Task: estimate the DFT-PBEsol result for Si substituting for Ni at the Σ3 (111)[1-10] symmetric tilt grain boundary in fluorite NiSi2 (one antisite atom per 0.88 nm²) (remark: not checked against measurements).
Answer: segregation energy from a substitutional site in bulk NiSi2 (negative if bound) (most stable site) -0.99 eV